gas-phase protonolysis Si(CH3)2(N(CH3)2)(OH) + H2O → Si(CH3)(N(CH3)2)(OH)2 + CH4 / transition-state theory with Eckart tunneling on ωB97M-V//ωB97X-D3(BJ) (remark: this method missed its lab check on rates) / log10 of the per-collision reaction probability at 100 °C in the high-pressure limit: -29.7 / log10 of the per-collision reaction probability at 200 °C in the high-pressure limit: -24.8 / log10 of the per-collision reaction probability at 300 °C in the high-pressure limit: -21.5 / log10 of the per-collision reaction probability at 400 °C in the high-pressure limit: -19.1
the gas-phase protolysis NbBr5 + (CH3)3CNH2 → Nb((CH3)3CNH)Br4 + HBr / transition-state theory with Eckart tunneling on ωB97M-V//ωB97X-D3(BJ) (remark: this method missed its lab check on rates) / log10 of the per-collision reaction probability at 100 °C in the high-pressure limit: -11.0 / log10 of the per-collision reaction probability at 200 °C in the high-pressure limit: -10.0 / log10 of the per-collision reaction probability at 300 °C in the high-pressure limit: -9.4 / log10 of the per-collision reaction probability at 400 °C in the high-pressure limit: -8.9